BeZnTe2 (Cm) | LDA (remark: doubtful) | CBM effective mass 0.28 m₀
Sb5As3Se12 (Pm) | rev-vdW-DF2 | CBM effective mass 0.32 m₀
SrBiSe2F (P4/nmm) | r²SCAN+D3(BJ) | CBM effective mass 0.15 m₀
PtSnS (Pca2_1) | r²SCAN+SOC | CBM effective mass 0.23 m₀
Cs2RuF2I4 (I4/mmm) | r2SCAN (remark: doubtful) | CBM effective mass 6.74 m₀
Rb2TeCl2Br4 (I4/m) | r2SCAN | CBM effective mass 0.48 m₀
ScIn3Cr2O12 (Amm2) | r2SCAN | CBM effective mass 1.38 m₀
Ga4Se3Te3 (Cm) | rMS-RPBEl | CBM effective mass 0.20 m₀
InGaS3 (Cmc2_1), free-standing 2D crystal, 2 layers | r²SCAN+D3(BJ) | CBM effective mass 0.30 m₀
MgSnSi2O6 (R3), free-standing 2D crystal, 1 layer | r²SCAN+rVV10 | CBM effective mass 1.02 m₀
Cd4TeS2Se (Cm) | PBEsol+D3(BJ) | CBM effective mass 0.09 m₀
AgHg2GaS4 (I-42m) | HSE06 | CBM effective mass 0.12 m₀
Cd4S3Te (Cm) | vdW-DF3-opt1 (remark: doubtful: the gap is so narrow that the bands may be inverted) | CBM effective mass 0.07 m₀
SrGaAlSe4 (P4/nbm) | PBEsol | CBM effective mass 0.30 m₀
V2OH2F2 (C2/c) | r2SCAN (remark: doubtful) | CBM effective mass 4.46 m₀
As3SeS2Cl3 (R3) | rVV10 | CBM effective mass 0.43 m₀